| Crystal | Case | Functional | Shortest bond length between an N atom of the adsorbate and an Zr atom of the surface [Å] | Largest change in Si–N bond distance upon adsorption [Å] | Largest change in C–N bond distance upon adsorption [Å] | Largest change in C–H bond distance upon adsorption [Å] |
|---|---|---|---|---|---|---|
| SiMe2(NMe2)2 adsorbed on bare monoclinic ZrO2(-111) | 0.75 intact molecules per nm² | r2SCAN+rVV10 | 2.54 | 0.077 | 0.045 | -0.011 |